First-principles data

| Formula | Space group | Functional | Result |
|---|---|---|---|
| Sc3MgS | Pm-3m | r²SCAN | C_abs/V of a small sphere in water (400–700 nm) 24 μm²/μm³; C_abs/V of a small sphere in water (700–1350 nm) 6.1 μm²/μm³ |
| Cu2NaSb2Y | P-3m1 | r²SCAN | principal EFG component V_zz at the Na site -0.09 ×10²¹ V/m²; (V_xx − V_yy)/V_zz at the Na site 0.00; Na quadrupolar coupling constant C_Q (absolute value) 0.236 MHz; Na NQR frequency ν_NQR (highest line) 0.118 MHz; principal EFG component V_zz at the Y site 0.38 ×10²¹ V/m²; (V_xx − V_yy)/V_zz at the Y site 0.00 |
| CoErSn | Pnma | r²SCAN | Er 5d partial density of states at the Fermi level per eV per Er atom 0.54; Co 3d partial density of states at the Fermi level per eV per Co atom 0.74; Sn 5s partial density of states at the Fermi level per eV per Sn atom 0.011; Sn 5p partial density of states at the Fermi level per eV per Sn atom 0.19 |
| Au3Sb | Pnma | r²SCAN | plasma frequency ω_p 4.35 eV; √⟨v_F²⟩ 6.73 ×10⁵ m/s; resistivity–mean free path product (ρλ) 18.9 ×10⁻¹⁶ Ω m²; lowest plasma frequency ω_p 3.43 eV; Drude plasma energy (maximum over directions) 4.80 eV; ρλ along the most favorable axis 16.2 ×10⁻¹⁶ Ω m² |
| AlOF | Pmmn | HSE06 | calculated energy band gap 7.72 eV |
| InO4Sb | Cmmm | r2SCAN shifted to the HSE06 gap | refractive index in the long-wavelength limit 1.95; ε_inf 3.81; n at 589 nm 2.00; birefringence in the long-wavelength limit 0.107; Δn(589 nm) 0.101; energy at which direct absorption first reaches 1 per micrometre 3.26 eV |
| RbAg2AsO4 | I-42m | r²SCAN | principal EFG component V_zz at the As site -0.054 ×10²¹ V/m²; (V_xx − V_yy)/V_zz at the As site 0.00; As quadrupolar coupling constant C_Q (absolute value) 0.407 MHz; As NQR frequency ν_NQR (highest line) 0.203 MHz; principal EFG component V_zz at the O site 11.8 ×10²¹ V/m²; (V_xx − V_yy)/V_zz at the O site 0.55 |
| K3O8ScTa2 | P-3m1 | r2SCAN shifted to the HSE06 gap | refractive index in the long-wavelength limit 1.77; ε_inf 3.15; n at 589 nm 1.80; birefringence in the long-wavelength limit 0.064; Δn(589 nm) 0.067; V_d 43 |
| Al2O12PbSe4 | P1 | r²SCAN | energy separation ΔE to the next valence band 0.12 eV |
| Ac2AlCuO6 | P4/mmm | r2SCAN shifted to the HSE06 gap | index of refraction at 589 nm for light polarized perpendicular to the c-axis 3.71; index of refraction for c-polarized light (589 nm) 2.54 |
| Cu2LaSc | R-3m | r²SCAN | mean imaginary part of the interband dielectric function from 800 to 2500 nm 34 |
| BiScTeY | R3m | r2SCAN+rVV10 | reflectance at 450 nm 36 %; reflectance at 550 nm 35 %; reflectance at 633 nm 40 %; reflectance at 650 nm 40 % |